DFT results

harmonic transition-state theory on rev-vdW-DF2 gives hydrogen abstraction from HCOOH* by hfac* yielding HCOO* and Hhfac* on the (100) face of rhodium (Hhfac: hexafluoroacetylacetone (enol), hfac: hexafluoroacetylacetonate) (remark: this method missed its lab check on barriers; a lower minimum lies just before the saddle) a log10 of the forward rate constant in s⁻¹ at 200 °C, per site at unit coverages of 13.0, a log10 of the forward rate constant in s⁻¹ at 300 °C, per site at unit coverages of 13.1 and a log10 of the forward rate constant in s⁻¹ at 400 °C, per site at unit coverages of 13.1.
harmonic transition-state theory on optB88-vdW//rev-vdW-DF2 predicts that dissociation of adsorbed Ir(acac)(CO)$_{2}$ into Ir(CO)$_{2}$* and acac* on iridium(211) bearing a NH precoverage of 7.7 nm⁻² (1.82 nm² cell, acac: acetylacetonate) (remark: the same calculation in rev-vdW-DF2 missed its lab check on clean surfaces' barriers; it may split as it lands; may be too fast, as any rise to the separated fragments isn't counted) has a log10 of the forward rate constant in s⁻¹ at 200 °C of 10.0, a log10 of the forward rate constant in s⁻¹ at 300 °C of 10.5 and a log10 of the forward rate constant in s⁻¹ at 400 °C of 10.9.
harmonic transition-state theory on optB88-vdW//rev-vdW-DF2 gives RuO$_{4}$(ads) → RuO$_{3}$(ads) + O(ads) on Ru(10$\bar{1}$5) at a Si precoverage of 5.9 nm⁻² (slab cell with a surface area of 1.35 nm²) (remark: the same calculation in rev-vdW-DF2 missed its lab check on clean surfaces' barriers; the barrier may be far too high, as the top wasn't joined to the reactant; no saddle, as the path falls straight to the products; may be too fast, as any rise to the separated fragments isn't counted) a log10 of the forward rate constant in s⁻¹ at 200 °C of 8.7, a log10 of the forward rate constant in s⁻¹ at 300 °C of 9.5, a log10 of the forward rate constant in s⁻¹ at 400 °C of 10.0 and a log10 of the reaction probability per gas-surface collision at 300 °C of 0.0.